Computed values

Al₄SiS₈ (F4̄3m) by r2SCAN+rVV10 → shear modulus of elasticity 38.4 GPa, E 98 GPa
Ca2Pd6Si (R-3m) by r2SCAN → shear modulus of elasticity 25 GPa, E 71 GPa
Sc₄Hf₃O₁₂ (P1̄) by r2SCAN → shear modulus of elasticity 81 GPa, E 214 GPa
LiW₃Si₆ (P4/nmm) by r2SCAN+rVV10 → shear modulus of elasticity 112 GPa, E 268 GPa
K₂MgAu₉ (P2/m) by r2SCAN → shear modulus of elasticity 28 GPa, E 74 GPa
tungsten triboride (P6̄m2) by r2SCAN → shear modulus of elasticity 233 GPa, E 559 GPa
SrCaBiTaO₆ (P2₁) by r2SCAN → shear modulus of elasticity 59 GPa, E 152 GPa
LuMo(PO4)3 (R-3) by r2SCAN → shear modulus of elasticity 35 GPa, E 85 GPa
ScWC₂ (Pnma) by r2SCAN → shear modulus of elasticity 125 GPa, E 317 GPa
Ba5Sn4O13 (P4/mmm) by r2SCAN → shear modulus of elasticity 81 GPa, E 203 GPa
Cd(NH₃)F₂·H₂O (Cm) by r2SCAN+D4 → shear modulus of elasticity 20 GPa, E 52 GPa
Ta3BeB5 (R32) by r2SCAN → shear modulus of elasticity 241 GPa, E 569 GPa